Calculated properties

When AlGa3In2N6 (space group Cm, monoclinic) is calculated with RPBE, the mean electron effective mass is 0.14 electron masses. We ran r²SCAN+rVV10 on rhombohedral Cl3Cr and found that its mean electron effective mass is 2.83 electron masses. We ran PBE+D3(BJ) on Bi2SSb2Se4Te (space group Pm, monoclinic) (remark: doubtful: the gap is so narrow that the bands may be inverted) and found that its mean electron effective mass is 0.28 electron masses. When Cd2PbHg3S3Se3 (space group P31m) is calculated with DFT-LDA, the mean electron effective mass is 0.06 electron masses. When an isolated sheet of ordered In0.75Ga0.25Se (space group Pm, monoclinic) (1 layer) is calculated with revPBE+D3(BJ), the mean electron effective mass is 0.18 electron masses. When Cl8GePb2Sn (space group Pm, monoclinic) is calculated with DFT (PBE) (remark: doubtful), the mean electron effective mass is 1.07 electron masses. We ran optB88-vdW on SnGeS4 (space group P2/m) and found that its mean electron effective mass is 0.50 electron masses. When C10HfSi8Ti (space group Cm, monoclinic) is calculated with revPBE, the mean electron effective mass is 0.38 electron masses. We ran DFT (PBE) on Br6CaRb2Zn (space group Fm-3m, cubic) and found that its mean electron effective mass is 0.32 electron masses. When ordered Sn0.25Si0.75S2 (space group C2, monoclinic) is calculated with DFT (PBE), the mean electron effective mass is 0.60 electron masses. When Ti3Pt3Ge2Si (space group P3m1) is calculated with DFT (PBE), the mean electron effective mass is 0.56 electron masses. When BaO5PbS (space group Cm, monoclinic) is calculated with DFT (PBEsol), the mean electron effective mass is 0.79 electron masses. When a sheet of Ge2SSe (space group P21/m) (3 layers) is calculated with rev-vdW-DF2 (remark: doubtful), the mean electron effective mass is 2.11 electron masses. When ScBiO2Se (space group Cmcm) is calculated with r2SCAN meta-GGA, the mean electron effective mass is 0.57 electron masses. When BaLi2MgO8P2 (space group P-3, trigonal) is calculated with PBEsol+D3, the mean electron effective mass is 0.48 electron masses. When Sc3BiO6 (space group R3) is calculated with SCAN, the mean electron effective mass is 1.23 electron masses. When Pb4SSe2Te (space group I4/mmm, tetragonal) is calculated with DFT (PBE) (remark: doubtful: the gap is so narrow that the bands may be inverted), the mean electron effective mass is 0.13 electron masses. When CdMg2ZnSe2Te2 (space group Cmm2) is calculated with DFT (PBE), the mean electron effective mass is 0.13 electron masses. When Au4Ge3Sc4Sn (space group P-43m, cubic) is calculated with r2SCAN meta-GGA, the mean electron effective mass is 0.61 electron masses. We ran rev-vdW-DF2 on an isolated sheet of ordered W0.5Mo0.5Te2 (space group Pmma, orthorhombic) (3 layers) (remark: doubtful) and found that its mean electron effective mass is 0.56 electron masses. We ran PBE+D3(BJ) on Ga2InSSe2 (space group Cm, monoclinic) and found that its mean electron effective mass is 0.12 electron masses. We ran r²SCAN+D3(BJ) on an isolated sheet of Cu2O4S (space group Fddd, orthorhombic) (2 layers) and found that its mean electron effective mass is 0.79 electron masses. When Th2SeS5 (space group Pm) is calculated with rVV10 (remark: doubtful), the mean electron effective mass is 0.52 electron masses. When Ge2HfO8Zr (space group I-4, tetragonal) is calculated with DFT (PBEsol), the mean electron effective mass is 0.83 electron masses. When O6SrTe2 (space group Cmcm, orthorhombic) is calculated with DFT (PBEsol), the mean electron effective mass is 1.13 electron masses. We ran DFT (PBE) on ZnCd3Sn2O8 (space group Pm) and found that its mean electron effective mass is 0.15 electron masses. We ran DFT-LDA on an isolated sheet of 2H-MoTe2 (2 layers) and found that its mean electron effective mass is 0.54 electron masses. When Ge2Si9Sn (space group Cm, monoclinic) is calculated with DFT (PBE), the mean electron effective mass is 0.28 electron masses. When AlGaInO6Sc (space group R3, rhombohedral) is calculated with DFT (PBEsol), the mean electron effective mass is 0.35 electron masses. When an isolated sheet of BrInO (space group Pmmn, orthorhombic) (1 layer) is calculated with rev-vdW-DF2, the mean electron effective mass is 0.34 electron masses. We ran PBE+D3(BJ) on Ga2In2STe3 (space group R3m, rhombohedral) and found that its mean electron effective mass is 1.09 electron masses. When CdS2Se2Te4Zn7 (space group Pm, monoclinic) is calculated with DFT (PBEsol), the mean electron effective mass is 0.09 electron masses.